Computed values

1. polar Pca2₁ phase of HfO2 with 6.25 cat.% La and 6.25 cat.% Nb, at zero stress, single quasirandom Hf28La2Nb2O64 supercell without domain walls, tensor axes: 1 long axis, 3 along P (P = 0 in fluorite): r2SCAN+rVV10 clamped-ion piezoelectric constant e33 0.63 C/m², internal-strain part of the piezoelectric constant e33 -2.25 C/m², clamped-ion elastic constant C33 441 GPa
2. amorphous InGaZnO4, In atom (bonded to 6 O; 3.78 Å from the defect) at interstitial H (charge -1; as H on metal; nearest metals Ga at 1.6 Å, Ga at 2.1 Å, Zn at 3.3 Å, In at 3.3 Å and Ga at 3.3 Å): LAK on r2SCAN geometries (remark: such values missed their lab check, which had only other elements; a learned potential made the glass; usually not the lowest form at this charge) quadrupole coupling C_Q of ¹¹⁵In 294 MHz
3. unmodified silver (111), ordered monolayer of the thiol C11H24S (R-SH → RS* + ½ H2, R = undecyl), 5.56 molecules/nm², 2 per cell: rev-vdW-DF2 (remark: not checked against measurements) work function of the uncoated surface 4.77 eV
4. gaseous SiH2(OMe)2, name: dimethoxysilane: binary-encounter-Bethe (BEB) theory on Hartree-Fock orbitals with an ωB97M-V threshold (remark: not checked against measurements) total electron-impact ionization cross section at 100 eV 11.5 Å², total electron-impact ionization cross section at 200 eV 9.43 Å², total electron-impact ionization cross section at 500 eV 5.66 Å², total electron-impact ionization cross section at 1000 eV 3.46 Å²
5. zinc-blende BP (F-43m), F on P's site, neutral, F relaxed off the site, 1e20 defects/cm³, 300 K, relaxation-time approximation: r2SCAN + T-matrix and Boltzmann transport (remark: this method missed its lab check) phonon frequency (below which 50% of the heat is carried) 2.9 THz, phonon mean free path (below which 50% of the heat is carried) 620 nm
6. GaAl7N8 (Cm), interstitial Mg, an ordered alloy: HSE06 distance from the Mg atom to its nearest neighbour, N (charge +2) 2.01 Å, distance from the Mg atom to its nearest neighbour, N (charge 0) 2.07 Å
7. clean NiO(100) slab, reaction Ni(Me2amd)2* + 2 H* (on O) → Ni vacancy holding 2 H + Ni(Me2amd)2(g) (Me2amd = N,N'-dimethylacetamidinate) at a top Ni atom (originally bonded to 5 O), in-plane supercell area: 1.38 nm2: ωB97M-V//r2SCAN+rVV10 (remark: not checked against measurements; crowded by its periodic images) desorption energy of the etch product 3.30 eV
8. bond scission of adsorbed MoF6 that gives MoF5* and F* on molybdenum (111): r2SCAN+rVV10//rev-vdW-DF2 (remark: this method puts whole depositions too far uphill) reaction energy (each species adsorbed separately) -2.43 eV
9. amorphous SiO2 (1.4 free OH nm⁻²), one impact of a neutral 50 eV Ar atom, incident at 75° from the normal, on a line that passes 1.57 Å from O 0.6 Å below the top and 1.87 Å from O 0.4 Å below the top, slab at 0 K, at the moment of the greatest force on the projectile: r2SCAN+rVV10 on r2SCAN geometries (remark: not checked against measurements; one trajectory, not a mean; a learned potential made the glass) potential energy (relative to the slab at rest and the projectile far away) 5.23 eV
10. monoclinic hafnia, S_O, O site surrounded by 3 Hf atoms averaging 2.08 Å away, m_tot(q = +4) = 0 μB, m_tot(q = +3) = 1 μB, q = +3 not in its ground-state configuration: DD-r2SCAN (remark: it has rearranged away from the named sites; the same atoms are lower as another defect; a lower electronic state was found; one charge is never the lowest (negative U); such values missed their lab check) vertical emission energy if radiative (electron capture at charge +4) 2.17 eV
11. unsupported 8-cation-layer (111) slab cleaved from ferroelectric o-ZrO2 (Pca21), polarization along c, per 46 Å² cell: 4 H2O on each side, 1 H⁺ removed from the positive side and added to the negative side: r2SCAN+rVV10 (remark: not checked against measurements) effective coordination number in cation layer 7 (counted from the polarization's positive face) 6.7, effective coordination number in cation layer 8 (counted from the polarization's positive face) 6.7
12. reaction ScCp2Cl* + H* → ScCp2* + HCl* on Al/Sc-terminated Al3Sc(111): RPBE//rev-vdW-DF2 (remark: probably too high; no saddle, and the path may rise further) energy of the proposed path's top above the separately adsorbed reactants 2.15 eV
13. *CH3CHCHC(CH3)O → *CH3CCHC(CH3)O + *H on CoSi2(111) (Si-terminated): rev-vdW-DF2 C-H distance in the transition state (breaking bond) 1.81 Å, magnitude of the transition state's imaginary frequency (rigid slab) 557 cm-1, net Bader charge on the adsorbate in the transition state -1.55 e, zero-point correction to the forward barrier -0.15 eV
14. the aqueous cleavage of the Si-N bond of Si(NH2)(OH)2-NH2 (a cluster model of silicon nitride) by water (helped by H3PO4), 3 further explicit waters, etchant at 1 mol/L, associative path: PBE0-D3(BJ)/SMD//B3LYP-D4 (remark: this method missed its lab check) Gibbs energy of the third intermediate relative to the separated reactants (adduct, 25 °C) -65.0 kJ/mol, Gibbs energy of the fourth transition state relative to the separated reactants (Si-N breaks, 25 °C) -36.4 kJ/mol, Gibbs energy of the product complex relative to the separated reactants (25 °C) -78.9 kJ/mol
15. solid In(C5H7O3)3 (C5H7O3 has SMILES COC(=O)C=C(C)[O-]), molecular crystal, space group P-1, 2 formula units per primitive cell, hypothetical packing copied from the Al analogue: rev-vdW-DF2 mean In-O bond length 2.158 Å, shortest intermolecular O-H contact 2.40 Å, shortest intermolecular C-H contact 2.76 Å, shortest intermolecular C-C contact 3.39 Å, shortest intermolecular In-C contact 4.37 Å
16. [Mg(NH2OH)(H2O)5]²⁺ dissolved in water, octahedral, singlet, ligand bound by 1 O on N, protonated at amine N; ligand, in any protonation state: hydroxylamine: ωB97M-V/SMD//B3LYP-D4 with no outer waters intrinsic atomic orbital charge on Mg 1.66 e, intrinsic atomic orbital charge on the NH2OH ligand 0.05 e, mean intrinsic atomic orbital charge per water ligand 0.06 e, intrinsic atomic orbital charge on the most positive H 0.437 e